Simulation summary

orthorhombic SrPdIrAl5 (space group Imm2)
functional: HSE06
energy of formation: -0.74 eV/atom

cubic VCu (space group Pm-3m), with the lattice vectors of VRu
functional: rev-vdW-DF2+SOC
density of states within about 0.2 eV of the Fermi level: 1.125 states/eV per atom

orthorhombic SrCuSe2 (space group Cmcm)
functional: MACE-MPA-0 (machine-learned potential)
volume: 26.7 Å³/atom

triclinic C18H12Br4 (space group P-1)
functional: LDA
volume: 11.6 Å³/atom